First-principles data

Compound	Symmetry	Case	Method	Remark	Electronic density of states near the Fermi level (within about 0.4 eV) [states/eV per atom]
CrO9W2	Cmmm	on the lattice of W2MoO9	DFT-r2SCAN	doubtful	0.224